trigonal Tl6AsPO8 in P3
functional: r²SCAN
formation energy: -1.46 eV/atom

tetragonal Cu5Ag4 in I4/mmm
functional: r²SCAN
formation energy: 0.10 eV/atom

TaPdZn2 in P4/mmm
functional: GGA-PBEsol
formation energy: -0.24 eV/atom

cubic ScMnFe4 in F-43m
functional: r²SCAN
formation energy: -0.03 eV/atom

Ba4Ca2SnGeTe8 in C2/m
functional: rSCAN
remark: doubtful: it includes the strain energy of another functional's geometry
formation energy: -1.47 eV/atom

tetragonal Ta2MoSi2 in P4/mbm
functional: r²SCAN
formation energy: -0.52 eV/atom

trigonal ordered BaIn0.75Ga0.25Bi in P3m1
functional: PET-MAD-S 1.6 (machine-learned potential)
formation energy: -0.76 eV/atom

monoclinic NbW2S3Te3 in Cm
functional: rev-vdW-DF2
remark: doubtful: it includes the strain energy of another functional's geometry
formation energy: -0.57 eV/atom

tetragonal Co3Ni4Cu in P4mm
functional: AM05
remark: doubtful: it includes the strain energy of another functional's geometry
formation energy: 0.03 eV/atom

cubic MnRuNiGa in F-43m
functional: GGA-PBEsol
formation energy: -0.20 eV/atom

Cu3Au-type TaIr3
functional: r²SCAN
formation energy: -0.74 eV/atom

monoclinic ordered Sc0.1In0.3Ga0.2Al0.4N in C2
functional: GGA-PBEsol
remark: doubtful: it relaxed to a cell whose proportions differ from the given one's by over 8%
formation energy: -0.85 eV/atom

orthorhombic LaYAg2O2 in Imma
functional: SevenNet-l3i5 (machine-learned potential)
formation energy: -1.91 eV/atom

tetragonal Na4InBr5 in I4/m
functional: PET-MAD-S 1.6+D3(BJ) (machine-learned potential)
formation energy: -1.72 eV/atom

monoclinic Ti2V2C3 in C2/m
functional: PET-OMat-S (machine-learned potential)
formation energy: -0.75 eV/atom

orthorhombic ScTiN in Pnma
functional: GGA-PBEsol
formation energy: -1.35 eV/atom